SevenNet-0 (machine-learned potential) gives Mn3As (Pm-3n) a volume per atom of 12 Å³ per atom.
PBEsol gives B$_2$Sb$_3$N$_4$P (I$\bar{4}$m2) an E$_f$ of 0.4 eV/atom.